| Compound | Space group | Case | Theory | Remark | Axial hyperfine parameter b of ⁹¹Zr (defined by A∥ = a + 2b) [MHz] |
|---|---|---|---|---|---|
| monoclinic zirconium dioxide | - | Os-for-Zr substitution, charge -3, spin 1/2, about C1 symmetry, nucleus: Zr with 7 O at 2.10 to 2.25 Å, 2.9 Å from the atom with the most spin | HSE06 | hardly checked against measurements for such a metal; this charge is never the stable one; the isotropic part lacks core polarization | 1.31 |
| ordered Hf0.5Zr0.5O2 | Pc, #7 | pair made of a Sr-for-Hf substitution and a W-for-Hf substitution, polar orthorhombic phase, Hf and Zr in alternate (001) planes, charge +1, spin 1/2, about C1 symmetry, nucleus: Zr with 7 O at 2.02 to 2.33 Å, 2.1 Å from the atom with the most spin | DD-PBE0 on HSE06 geometries | this charge is never the stable one; the isotropic part lacks core polarization | 0.82 |